DFT results

CuBe2GaSe4 (I-42m) / r2SCAN / largest shear thickness coupling k2 0.8 % / largest clamped film e31f 0.19 C/m² / largest harvesting figure 0.4 GPa
HfSeS (P3m1) / r2SCAN+rVV10 and r2SCAN / largest shear thickness coupling k2 0.2 % / largest clamped film e31f 0.21 C/m² / largest harvesting figure 0.16 GPa
CsVO(PO4) (P212121) / r2SCAN+U and HSE06 / largest shear thickness coupling k2 0.6 % / largest clamped film e31f 0.08 C/m² / largest harvesting figure 0.13 GPa
BaAgSb (P-6m2, No. 187) / r2SCAN+rVV10 and r2SCAN / largest shear thickness coupling k2 0.0 % / largest clamped film e31f 0.01 C/m² / largest harvesting figure 0 GPa
half-Heusler TiIrSb (F-43m) / r2SCAN / largest shear thickness coupling k2 5.4 % / largest clamped film e31f 1.11 C/m² / largest harvesting figure 5.6 GPa
ferroelectric LiTaO3 (R3c) / r2SCAN / largest shear thickness coupling k2 26.7 % / largest clamped film e31f 2.83 C/m² / largest harvesting figure 22.7 GPa
Hf3O3N2 (Cm, No. 8) / r2SCAN / largest shear thickness coupling k2 0.3 % / largest clamped film e31f 0.23 C/m² / largest harvesting figure 0.5 GPa
Sc3GaO6 (Cmc21, No. 36) / r2SCAN / largest shear thickness coupling k2 3.4 % / largest clamped film e31f 0.67 C/m² / largest harvesting figure 3.0 GPa